Calculated properties

[transition-state theory on PBEsol with r2SCAN+rVV10's prefactor] a single Na adatom on Au(100) (remark: the same calculation in r2SCAN+rVV10 missed its lab check on barriers): rate per path of hopping in the easiest direction (25 °C) = 1.6e+09 s⁻¹, rate per path of hopping in the easiest direction (100 °C) = 7e+09 s⁻¹, rate per path of hopping in the easiest direction (250 °C) = 3.8e+10 s⁻¹, rate per path of hopping in the easiest direction (400 °C) = 9.8e+10 s⁻¹
[HSE06 ΔSCF] GeO2 on Ge(001), Ge atom (bonded to 3 Ge at 2.46 to 2.52 Å; 0.0 Å from the defect's centre; 0.6 Å into the Ge from the interface) at a Ge dangling bond (backed by three Ge) (charge -1; 0.6 Å into the Ge from the interface) in a stack (remark: atoms' shifts narrowly missed their lab check; one small model of the interface): core-level Ge 2p binding-energy shift (relative to the mean line inside the Ge without the defect) = -1.12 eV
[RPBE at r2SCAN's lattice] 4H-carborundum, chlorine on the carbon site (Cl_C), 4H, q = +1, Cs symmetry (remark: the ground state's spin is unsure): mean distance from Cl to 3 Si neighbours (for the defect's Cl, 96-site cell, one k-point) = 2.308 Å
[HSE] rhombohedral perovskite lanthanum aluminium oxide, nickel on the aluminum site (Ni_Al), net spin moment: 1 μB for charge 0, 2 μB for charge -1 (remark: such values missed their lab check): relaxation energy (charge 0, from the geometry of charge -1) = 1.16 eV, Huang Rhys factor (charge 0, from the geometry of charge -1) = 27, effective phonon energy (charge 0, along the 0/-1 configuration coordinate) = 37 meV, relaxation energy (charge -1, from the geometry of charge 0) = 1.31 eV, Huang Rhys factor (charge -1, from the geometry of charge 0) = 30, effective phonon energy (charge -1, along the 0/-1 configuration coordinate) = 38 meV
[PBEsol ΔSCF on r2SCAN+rVV10 geometries] clean Co(0001), surface Co atom (bonded to 9 Co, and to Cl and Hf of the adsorbate; 0.1 Å above the adsorbate-free surface's top heavy atom; one of 2 alike) beside intact adsorbed HfCp2Cl2, surface coverage 1.19 nm⁻² (remark: its lab check passed, but had no case like this; about the mean of a spin-split line): core-level Co 2p3/2 binding-energy shift (relative to the substrate's own line) = -0.22 eV
[r2SCAN+rVV10] amorphous SiBCN with 8% H (modelled as Si28B24N54C8H10), reaction Si-C + CH3OH → Si-OCH3 + H-C of one molecule with one Si-C bond, at one 1.9 Å bond picked as typical, with the attacked Si bonded to 3 N and 1 C, and the leaving C to 2 B and 2 Si at angles of 99°, 107° and 119° to the bond, in the product (remark: the glass is a bond-switching model): Bader charge of the attacked Si = 3.09 e, Bader charge of the leaving C = -2.04 e, Bader charge of the molecule's O = -1.38 e, Bader charge of the transferred H = 0.06 e
[r2SCAN with semicore states] glassy Ga₂O₃, O atom (bonded to 3 Ga at 1.88 to 1.96 Å), quenched structure 7, no defects (remark: such values missed their lab check; a learned potential made the glass): quadrupole coupling C_Q of ¹⁷O = 4.45 MHz
[RPBE + harmonic transition-state theory on rescaled r2SCAN geometries and vibrations] an extra Cl atom in amorphous Ti42Si8N50, mean over cells, no tunneling (remark: not checked against measurements; a most stable site has a host atom moved to another place, and a lower one may have been missed; the glass itself settled at a site, which makes this unsure; a site's energy may be too low, if the glass itself settled; the glass itself settled at a saddle, which makes this unsure; mostly host atoms move at a saddle, so the prefactor is poor; for H in metallic glasses such barriers are mostly above the measured ones; a learned potential made the glass; may be off by several orders of magnitude): log10 of the diffusivity in m²/s (25 °C) = -67.6, log10 of the diffusivity in m²/s (100 °C) = -55.4, log10 of the diffusivity in m²/s (400 °C) = -33.8
[HSE06 on r2SCAN geometries] heavily Se-doped InN (P6₃mc) at a doping level of 8.9×10²⁰ cm⁻³ (2.78% of N replaced), periodic dopants in charge state q = 0, undoped lattice parameters from r2SCAN, w/o SOC (remark: not checked against measurements): Fermi level above the conduction band edge (undoped host with as many electrons in rigid bands) = 1.563 eV, density of states at the Fermi level (undoped host with as many electrons in rigid bands) = 1.5e+21 per eV per cm³
[PBEsol on HSE06 geometries] rutile tin(IV) oxide (P4₂/mnm, #136), aluminum–tantalum complex (Al_Sn–Ta_Sn), charge +1, spin 1/2, about Cs symmetry, nucleus: Sn with 6 O at 2.07 to 2.08 Å, 4.6 Å from the atom with the most spin (remark: the isotropic part lacks core polarization): isotropic ¹¹⁹Sn hyperfine coupling a = 34.6 MHz, axial ¹¹⁹Sn hyperfine coupling b (A∥ = a + 2b) = 0.53 MHz
[r2SCAN on HSE06 geometries] monoclinic hafnium(IV) oxide (P2₁/c, #14), osmium on the hafnium site (Os_Hf), charge -3, spin 1/2, about C1 symmetry, nucleus: O with 1 Os at 1.97 Å and 2 Hf at 1.98 to 2.10 Å, 1.97 Å from the atom with the most spin (remark: this charge is never the stable one; in a test radical the isotropic part was over 25% off the all-electron value): isotropic ¹⁷O hyperfine coupling a = -10.6 MHz, axial ¹⁷O hyperfine coupling b (A∥ = a + 2b) = -10.7 MHz
[r2SCAN+rVV10] clean Ge(111)-2x2, adatom model, reaction Sb(CH3)3(g) → Sb(CH3)2* + CH3* (dissociative adsorption; Sb(CH3)2 goes to the Ge adatom and CH3 to the Ge rest atom) at an adatom and the nearest rest atom (bare Ge and bare Ge), cell cross-section 1.66 nm² parallel to the surface (remark: this method missed its lab check on barriers; a higher saddle may lie on the way; a spin crossing wasn't calculated; its electronic state is in doubt): activation barrier (from the adsorbed state) = 1.34 eV, transition-state energy (relative to the separated reactants) = 0.52 eV, reverse barrier = 2.15 eV, overall barrier (largest rise from any state to a later one) = 1.34 eV
[HSE] cubic yttrium sesquioxide (Ia-3, #206), aluminum–silicon complex (Al_Y–Si_Y), charge 0, spin 1/2, on the Y site with 6 O at a mean 2.28 Å and the Y site with 6 O at a mean 2.28 Å, about C1 symmetry, nucleus: Al with 5 O at 1.84 to 2.08 Å, part of the defect, 5.55 Å from the atom with the most spin (remark: this charge is never the stable one): net spin on the atom (in its Voronoi cell) = 0.000 electrons
[rev-vdW-DF2] conversion of Ir(acac)(CO)₂* to co-adsorbed Ir(acac)(CO)* and CO* on Ir(111) covered beforehand with 3.7 NH per nm², 1.61 nm² cell, acac: acetylacetonate (remark: this method missed its lab check on clean surfaces' barriers; the layer has a lower arrangement that the search missed; the search may have missed a lower arrangement of the layer): activation barrier from the adsorbed reactant = 0.69 eV, energy of the transition state relative to the gas-phase reactant = -1.94 eV, energy of the transition state less that on the clean surface, both relative to the gas = 0.63 eV
[r2SCAN+rVV10] Hf₂Si₂O₅N₂ with an amorphous structure, one H2 molecule, static geometry at the minimum-energy site of one simulation cell, centre 2.59 Å from the closest atom of the guest-free glass, closest contact H···Hf = 2.58 Å (remark: a learned potential made the glass): harmonic wavenumber of the guest with the glass held still (highest mode) = 4170 cm-1, harmonic wavenumber of the guest with the glass held still (2nd highest mode) = 690 cm-1, harmonic wavenumber of the guest with the glass held still (3rd highest mode) = 350 cm-1, harmonic wavenumber of the guest with the glass held still (4th highest mode) = 340 cm-1, harmonic wavenumber of the guest with the glass held still (5th highest mode) = 250 cm-1, harmonic wavenumber of the guest with the glass held still (6th highest mode) = 190 cm-1
[LAK ΔSCF on r2SCAN geometries] amorphous indium gallium oxide with an atomic In:Ga ratio of 1:2, In atom (with a share of the trapped electrons; neighbours O at 2.14, 2.23, 2.25 and 2.30 Å; nearest metal Ga at 2.77 Å; 2.23 Å from the defect) at an O vacancy holding one H (charge -1; as H on metal; the missing O was bonded to 3 Ga; nearest metals Ga at 1.6 Å, In at 2.2 Å, Ga at 2.3 Å, Ga at 2.9 Å and Ga at 3.4 Å) (remark: not checked against measurements; a learned potential made the glass; metals trap two of the electrons, and in HSE06 such forms are almost never as stable as charge +1; without the cell's charged background, about 0.2 eV higher per unit of positive charge): core-level In 3d binding-energy shift (relative to its element's mean in the defect-free film) = -0.52 eV
[rev-vdW-DF2] MoI₂* → MoI* + I* on the Mo/Si-terminated (110) surface of tetragonal MoSi₂ (remark: this method puts whole depositions too far uphill): reaction energy (each species adsorbed separately) = 0.67 eV
[rev-vdW-DF2] clean Mo(110), band of the in-plane vibration of H bonded to three Mo (mixed with the up-and-down vibration of H bonded to three Mo; 2 modes per cell) at the reacting site after the step BH3 → BH2* + H*, cell covering 1.1 square nanometres (remark: not checked against measurements; the product may have lower forms): infrared intensity (per cell, field normal to the surface) = 0.3 km/mol
[r²SCAN] InP (indium monophosphide) (F-43m, #216), Fe_In substitutional defect at a 90° Shockley partial with P core, Burgers vector 1/6⟨112⟩, line along ⟨110⟩, glide plane (111), core structure: glide set, with the double-period reconstruction, one defect per 16.7 Å of line (remark: not checked against measurements): transition level above the bulk valence band (0/-1, in the bulk) = 0.71 eV
[GGA-PBEsol] saturated AlN(10-10) with one Al–NH₂ bond per topmost Al and one N–H bond per topmost N, band of the C-C stretch of CH3 bonded to C (mixed with the rock of CH3 bonded to C; the higher in wavenumber of 2 such; 2 modes per cell) at the reacting site after the step N-H* + Hf(NEtMe)4 → N-Hf(NEtMe)3* + HNEtMe, cell covering 0.9 square nanometres (remark: not checked against measurements; the product may have lower forms): infrared intensity (per cell, field normal to the surface) = 0.4 km/mol
[rev-vdW-DF2] CH₂CC on the Al/Cu-terminated η2-CuAl(001) surface, with a the longest and b the shortest cell axis: shortest bond from adsorbate C to surface Cu = 1.95 Å, shortest bond from adsorbate C to surface Al = 1.95 Å, longest C-C bond length within the adsorbate = 1.44 Å, C-H bond length within the adsorbate = 1.10 Å
[r²SCAN] amorphous In-Ga-Zn oxide (In:Ga:Zn = 10:1:1), O atom (bonded to 3 In and 1 Zn; 3.71 Å from the defect) at an O vacancy (charge 0; the missing O was bonded to 2 In and 1 Ga; nearest metals Ga at 1.5 Å, In at 1.6 Å, In at 2.3 Å, In at 3.2 Å and In at 3.5 Å) (remark: such values missed their lab check; a learned potential made the glass): quadrupole coupling C_Q of ¹⁷O = -4.47 MHz, field-gradient asymmetry η = 0.34
[ωB97M-V/SMD//B3LYP-D4] the aqueous cleavage of the Si-O bond of SiF3-OSi(OH)3 (a cluster model of SiO2) by HF, 4 further explicit waters, etchant at 1 mol/L, associative path (remark: this method missed its lab check; the change with temperature is unreliable): Gibbs energy barrier at 80 °C (largest rise from the reactants or any minimum reached first) = 36.7 kJ/mol, log10 of the Eyring rate per bond in s⁻¹ (80 °C, 1 mol/L of etchant) = 7.4
[transition-state theory with Eckart tunneling on r2SCAN-D4//ωB97X-D3(BJ)] gas-phase ligand exchange between MoBr₄ and BCl₃ to form MoBr₃Cl and BBrCl₂ (remark: not checked against measurements; one step's saddle wasn't found in DFT): log10 of the rate constant in cm³ molecule⁻¹ s⁻¹ (100 °C, high-pressure limit) = -18.4, log10 of the rate constant in cm³ molecule⁻¹ s⁻¹ (200 °C, high-pressure limit) = -17.5, log10 of the rate constant in cm³ molecule⁻¹ s⁻¹ (300 °C, high-pressure limit) = -16.9, log10 of the rate constant in cm³ molecule⁻¹ s⁻¹ (400 °C, high-pressure limit) = -16.4
[LAK on r2SCAN geometries] In-Ga-Zn oxide (amorphous, 3:1:1 metal atomic ratio), In atom (bonded to 5 O; 3.32 Å from the defect) at interstitial H (charge +1; as a hydroxyl; nearest metals In at 2.6 Å, Ga at 2.7 Å, In at 2.7 Å, In at 2.9 Å and In at 3.0 Å) (remark: such values missed their lab check, which had only other elements; a learned potential made the glass): quadrupole coupling C_Q of ¹¹⁵In = 162 MHz
[HSE] alpha-aluminum(III) oxide (R-3c, #167), nickel in an interstitial position (Niᵢ), charge +1, spin 1/2, about Ci symmetry, nucleus: Al with 6 O at 1.84 to 2.01 Å and 1 Ni at 2.18 Å, 2.18 Å from the atom with the most spin, mean of 2 alike: quadrupole coupling eQVzz/h of ²⁷Al = -4.62 MHz, field-gradient asymmetry η = 0.02, net spin on the atom (in its Voronoi cell) = -0.006 electrons, net s spin on the atom (in its PAW sphere) = -0.002 electrons, net p spin on the atom (in its PAW sphere) = -0.002 electrons, net d spin on the atom (in its PAW sphere) = -0.001 electrons
[HISS] Si (elemental silicon), sulfur–fluorine complex (S_Si–Fᵢ), net spin moment: 0 μB for charge +1, 1 μB for charge 0 (remark: it has rearranged away from the named sites; such values missed their lab check): emission width at 0 K (hole capture at charge 0) = 0.06 eV
[harmonic transition-state theory on optB88-vdW//rev-vdW-DF2] reaction Pt(CH3)3(Cp)* → Pt(cyclo[CCHCHCHCH])(CH3)3* + H* on Si-terminated PtSi(011) (axes b < a < c) precovered with 5.7 I per nm², 1.58 nm² of surface per periodic cell (remark: the same calculation in rev-vdW-DF2 missed its lab check on clean surfaces' barriers; the surface itself rearranges; the layer rearranges into a higher form than its reference, and a lower one may exist; may be too fast, as any rise to the separated fragments isn't counted): log10 of the forward rate constant in s⁻¹ (200 °C) = -7.4, log10 of the forward rate constant in s⁻¹ (300 °C) = -4.1, log10 of the forward rate constant in s⁻¹ (400 °C) = -1.8
[HSE06-D3(BJ)//r2SCAN+rVV10] GaF3(01-12) at its fivefold site, reaction Ga* + 3 F* + 3 NH3(g) → Ga vacancy + Ga(NH2)3(g) + 3 HF(g) at a top Ga atom (originally bonded to 5 F), 2.01 nm² cell (remark: r2SCAN+rVV10 missed its lab check on which materials etch): overall reaction energy per atom removed = 5.48 eV
[r²SCAN] Ta4N5 (I4/m), C trapped at a vacancy of N, the lowest of the inequivalent N sites, C next to 5 Ta (remark: rough, from a coarse k-mesh): relaxation volume = 2.7 Å³
[ωB97M-V/C-PCM//B3LYP-D4] aqueous cleavage of the Sn-O bond of Sn(CH3)(OH)2-OSn(OH)2CH3 (a cluster model of a tin-oxo resist) by HO2⁻ (keeping its O-O bond), extra explicit H2O: 3, etchant: 1 mol/L, path: alternative to lowest found, mechanism: metal binds incoming group first (remark: this method missed its lab check; the metal has fewer neighbors than in many solids, so may react far more easily than its film; the metal may hold too few waters; ωB97M-V's barriers on metals are below measured ones; forms with a further bridge, which can be much lower, were left out): Gibbs energy barrier at 25 °C (largest rise from the reactants or any minimum reached first) = 43.4 kJ/mol
[HSE06 on r2SCAN geometries] In-Ga-Zn oxide (amorphous, 1:3:6 metal atomic ratio), O atom (bonded to 2 Ga and 1 Zn; 3.38 Å from the defect) at an O vacancy with one H 3.7 Å away (charge -1; as H on metal; the missing O was bonded to 1 Ga and 3 Zn; the metals nearest to the vacant site are Ga at 1.3 Å, Ga at 1.7 Å, Zn at 2.3 Å, Zn at 3.3 Å and Zn at 3.4 Å) (remark: such values missed their lab check; a learned potential made the glass; metals trap two of the electrons, and in HSE06 such forms are almost never as stable as charge +1): quadrupole coupling C_Q of ¹⁷O = 5.04 MHz